Simulation summary

[PBEsol0] CuAgCdSiSe2Te2 (P1): transverse speed of sound in a polycrystal = 1.896 km/s, elastic Debye temperature = 214.3 K
[PBEsol] Pb3Cd2BaS6 (C2/m): transverse speed of sound in a polycrystal = 1.816 km/s, elastic Debye temperature = 208.6 K
[HISS+SOC] ordered RbLi2P0.5Sb0.5 (Pmm2): transverse speed of sound in a polycrystal = 2.101 km/s, elastic Debye temperature = 233.3 K
[PBEsol] ZnCd2SeTe2 (Imm2): transverse speed of sound in a polycrystal = 1.706 km/s, elastic Debye temperature = 183.7 K
[PBEsol] BaSr3Bi2O (Immm): transverse speed of sound in a polycrystal = 1.984 km/s, elastic Debye temperature = 205.7 K
[PET-OMAD-S (machine-learned potential)] ordered LaW2Si1.5Ge0.5C (I4mm): transverse speed of sound in a polycrystal = 2.961 km/s, elastic Debye temperature = 387.3 K
[SOGGA] ordered Ba0.5Sr0.5InO3 (Fm-3m): transverse speed of sound in a polycrystal = 2.846 km/s, elastic Debye temperature = 388.7 K
[PET-OMat-S (machine-learned potential)] K2InBiI5Br (P1): transverse speed of sound in a polycrystal = 0.994 km/s, elastic Debye temperature = 91.74 K
[PBEsol] AuLiSrGeS2Se2 (P1): transverse speed of sound in a polycrystal = 1.664 km/s, elastic Debye temperature = 195.1 K
[PET-OMAD-S (machine-learned potential)] Ta3NbAu6 (Amm2): transverse speed of sound in a polycrystal = 1.806 km/s, elastic Debye temperature = 235.6 K
[PBEsol] Zn2Cd2SeTe3 (C2): transverse speed of sound in a polycrystal = 1.812 km/s, elastic Debye temperature = 196.1 K
[PBEsol] Sr3Ba3P3ICl2 (Cm): transverse speed of sound in a polycrystal = 2.063 km/s, elastic Debye temperature = 212.7 K